r²SCAN ΔSCF on r²SCAN+rVV10 geometries run on clean α-Al2O3(0001), surface Al atom (bonded to 3 O, and to S of the adsorbate; 0.6 Å above the adsorbate-free surface's top heavy atom) beside reacted H2S (split into SH (on Al) and H (on O)), at a coverage of 0.73/nm² (remark: its lab check passed, but had no case like this; other products may be lower) finished: Al 2p3/2 binding energy shift relative to the substrate peak = -0.30 eV, initial-state component of the Al 2p3/2 binding energy shift with respect to the substrate line = -0.53 eV, final-state term of ΔEB(Al 2p3/2) relative to the substrate peak = 0.23 eV
transition-state theory with Eckart tunneling on PBE0-D3(BJ)//ωB97X-D3(BJ) run on the gas-phase addition Nb((CH3)3CN)(N(CH3)2)3 + H2 → NbH((CH3)3CNH)(N(CH3)2)3 (remark: not checked against measurements; may be far slower at low pressure) finished: log10 rate constant (cm3 molecule-1 s-1, 100 °C, high-P limit) = -27.8, log10 rate constant (cm3 molecule-1 s-1, 200 °C, high-P limit) = -24.5, log10 rate constant (cm3 molecule-1 s-1, 300 °C, high-P limit) = -22.3, log10 rate constant (cm3 molecule-1 s-1, 400 °C, high-P limit) = -20.8